Calculated properties

crystal & space group & system & theory & remark & work function Φ [eV] \\
\hline
Mg$_{2}$Ga(10$\bar{1}$0) surface & R32, rhombohedral & 6.2 Å film & HSE06 hybrid DFT & - & 3.53 \\
manganese aluminum (MnAl) & - & film, in (100) orientation,, about 8 Å thick (on the ordered crystal's own axes) & optB86b-vdW+SOC & - & 4.78 \\
Nb$_{3}$Rh(1 1 0) surface & Fm$\bar{3}$m, cubic & 6.8 Å film & BEEF-vdW & - & 4.65 \\
Y$_{2}$CuAl$_{3}$(10$\bar{1}$0) surface & P6$_{3}$/mmc, hexagonal & 14.3 Å film & r2SCAN+D3(BJ)-ATM & - & 3.16 \\
Ba$_{4}$Mg$_{5}$La(1 1 0) surface & P4/mmm, tetragonal & 11.8 Å film & GGA-PBEsol & - & 2.61 \\
LaAu$_{3}$Ge(0 1 0) surface & Cm, monoclinic & 9.7 Å film & r2SCAN meta-GGA & - & 4.04 \\
Hf$_{3}$Au$_{2}$CuAl$_{3}$(10$\bar{1}$0) surface & P$\bar{6}$2m, hexagonal & 17.5 Å film & DFT-LDA & - & 3.84 \\
Ti$_{3}$CN$_{2}$(0 0 1) surface & Cmcm, orthorhombic & 8.5 Å film & DFT-LDA & - & 3.61 \\
In$_{5}$Ge & - & film, in (010) orientation,, about 8 Å thick, with Al for the outermost In & SG4 & - & 4.08 \\
Ru2PtGa3 & P4/mmm & (101) surface, 8.6 Å film & r2SCAN+rVV10+SOC & - & 4.16 \\
MgAgSn(1 1 0) surface & F$\bar{4}$3m, cubic & 4.6 Å film & DFT-LDA & - & 4.44 \\
LaScPt$_{2}$Ge$_{2}$(11$\bar{2}$0) surface & P$\bar{3}$m1, trigonal & 8.7 Å film & GGA-PBEsol & - & 4.15 \\
ZrPtGe & P63mc & (11-20) surface, 8.6 Å film & DFT-LDA & - & 4.75 \\
VNi6Ge6 & P6/mmm & (10-11) surface, 11.3 Å film & GGA-PBEsol & - & 4.85 \\
Ba$_{2}$AuCu(0 1 0) surface & Amm2, orthorhombic & 11.3 Å film & SCAN+rVV10 & - & 2.88 \\
FeTi$_{2}$Si$_{2}$(1 0 0) surface & P4/mbm, tetragonal & 9.0 Å film & BEEF-vdW & doubtful & 4.30 \\
FeCo$_{2}$Ni$_{2}$(11$\bar{2}$0) surface & R3m, rhombohedral & 7.4 Å film & r2SCAN meta-GGA & - & 4.24 \\
CaYPt$_{2}$(1 1 0) surface & P4/mmm, tetragonal & 9.8 Å film & HISS+SOC & - & 3.22 \\
Ag$_{2}$Cu(1 1 0) surface & P4/nmm, tetragonal & 8.0 Å film & r2SCAN meta-GGA & - & 4.39 \\
Pt$_{2}$CuIn$_{4}$(10$\bar{1}$1) surface & R$\bar{3}$m, rhombohedral & 3.7 Å film & HSE06 hybrid DFT & - & 3.93 \\
CrAl3 & P63/mmc & (0001) surface, 4.5 Å film & GGA-PBEsol & - & 4.40 \\
MoSn$_{5}$(1 0 0) surface & I4/mcm, tetragonal & 3.6 Å film & GGA-PBEsol & - & 4.39 \\
ZrIrCoZn(1 1 0) surface & F$\bar{4}$3m, cubic & 10.8 Å film & MS-PBEl & - & 4.24 \\
Zr$_{8}$Au(1 0 0) surface & I4/mmm, tetragonal & 9.5 Å film & HSE06 hybrid DFT & - & 3.41 \\